Calculated properties

1. Sr2Cu3NiAs4 (space group P-4m2), neutral Ni-on-Cu antisite (4-fold site), 30-atom cell, from the pure elements: SevenNet-0 (machine-learned potential) defect formation enthalpy ΔH_f 0.01 eV
2. Pt8PdAl2 (space group P-1), neutral Al vacancy, 33-atom cell, from the pure elements: PET-OMat-S (machine-learned potential) defect formation enthalpy ΔH_f 3.29 eV